DFT results

formula  space group  case  functional  remark  result
Nb₂CuAl  Pmmm  -0.5% biaxial strain in the (001) plane, {100} in the parent tetragonal cell  DFT (PBEsol)  -  lattice parameter along the a axis 2.795 Å; length of lattice vector b 4.000 Å; cell length c 5.500 Å
Ru3IrO8  Cmmm  -  DFT (PBE)  -  electronic density of states near the Fermi level (within about 0.4 eV) 0.581 states/eV per atom
TaW3Si8  Pmmm  neutral Si vacancy (next to 5 Si, 1 Ta and 4 W), 24-atom cell  DFT (PBE)  -  electronic density of states near the Fermi level (within about 0.4 eV) 0.323 states/eV per atom
ordered In₀.₂₅Ga₀.₇₅S  P3m1  Cl_S (site 3 of 4), 1 out of 16  r2SCAN meta-GGA  doubtful: the moment doesn't fit the electron count, so bands are partly filled on this k-mesh  total magnetic moment per cell 0.556 Bohr magnetons; highest spin magnetic moment among all atomic sites 0.073 Bohr magnetons